wurtzite AlN (P63mc), Y on Al's site next to interstitial N, charge +2, spin 1/2, about C1 symmetry, nucleus: Al with 5 N at 1.86 to 2.14 Å and 2 Al at 2.61 to 2.62 Å, 1.88 Å from the atom with the most spin; HSE06 hybrid DFT (remark: the isotropic part lacks core polarization); ²⁷Al Fermi contact coupling A_iso 3.00 MHz; b(²⁷Al) = (A∥ − A_iso)/2 3.97 MHz
sapphire (aluminum oxide), calcium–vacancy defect pair (Ca_Al–V_O), charge 0, spin 1/2, about C1 symmetry, nucleus: Al with 5 O at 1.76 to 1.98 Å, 3.79 Å from the atom with the most spin; HSE06 hybrid DFT (remark: the isotropic part lacks core polarization); ²⁷Al Fermi contact coupling A_iso 30.1 MHz; b(²⁷Al) = (A∥ − A_iso)/2 5.06 MHz
rutile titanium dioxide (No. 136), aluminum–magnesium defect pair (Al_Ti–Mg_Ti), charge 0, spin 1/2, about C1 symmetry, nucleus: Al with 6 O at 1.77 to 2.04 Å, part of the defect, 2.04 Å from the atom with the most spin; DD-PBE0 on HSE06 geometries (remark: a lower, rearranged state exists; the isotropic part lacks core polarization); ²⁷Al Fermi contact coupling A_iso -8.42 MHz; b(²⁷Al) = (A∥ − A_iso)/2 1.12 MHz